Computed values

Within r2SCAN ΔSCF on r2SCAN+rVV10 geometries, a surface O atom (bonded to H and Zn, and to Sn of the adsorbate; donating an H bond to O; 0.6 Å above the adsorbate-free surface's top heavy atom) beside the adsorbed product of the step O-SnMe(NMe2)2* + H2O → O-SnMe(NMe2)(OH)* + HNMe2 (earlier: SnMe(NMe2)3 binds at O-H and loses NMe2 as HNMe2) on hydroxylated wz-ZnO(0001) (5.6 μ-OH nm⁻²) (coverage 0.92 per nm²) (remark: its lab check passed, but had no case like this; the slab has an unscreened polarization field; the product may have lower forms) is found to have a final-state relaxation term in BE(O 1s) − BE(substrate O 1s) of 0.91 eV.